{"compound": "Li₂LaBiTe₄", "space_group": "P2/m", "method": "PET-OMAD-S (machine-learned potential)", "cell volume per atom [Å³ per atom]": 29.2}
{"compound": "LuCuGa", "space_group": "P6₃/mmc", "method": "DFT-PBEsol", "ΔEf [eV atom⁻¹]": -0.51}
{"compound": "CdZnSi₂SbP₃", "space_group": "P1", "system": "P = 6 GPa", "method": "RS-DDH", "calculated min. direct gap [eV]": 1.388}
{"compound": "InGa₃P₃As", "space_group": "P3m1", "method": "GFN1-xTB (tight binding)", "cell volume per atom [Å³ per atom]": 23.4}